First-principles data

amorphous InGaZnO4 of low density (5.24 g/cm³), In atom (bonded to 5 O; 2.60 Å from the defect) at interstitial H (charge -1; as a hydroxyl; nearest metals Ga at 2.5 Å, In at 2.6 Å, Zn at 2.8 Å, In at 3.0 Å and In at 3.1 Å) by LAK on r²SCAN geometries (remark: such values missed their lab check, which had only other elements; a learned potential made the glass; metals trap two of the electrons, and in HSE06 such forms are almost never as stable as charge +1) -> ¹¹⁵In NQCC (C_Q) -363 MHz
In2O3 (amorphous), In atom (bonded to 5 O; 2.69 Å from the defect) at interstitial H (charge +1; as a hydroxyl; nearest metals In at 2.5 Å, In at 2.5 Å, In at 2.7 Å, In at 2.8 Å and In at 2.9 Å) by HSE06 on r²SCAN geometries (remark: such values missed their lab check, which had only other elements; a learned potential made the glass; the sign means little, as η is near 1) -> ¹¹⁵In NQCC (C_Q) 135 MHz